DFT results

At the r2SCAN+rVV10 level, the removal of one surface atom as SiF2(g) on initially bare Si(111)-(2×2) adatom–rest-atom surface after adsorption of 5.9 HF per nm² (cell area 1.53 nm²) (remark: not checked against measurements; a rebuilt layer, which a real surface needn't reach; an upper bound) shows an energy required for removal at the least strongly held site found, any ligands being taken from the surface of 2.38 eV.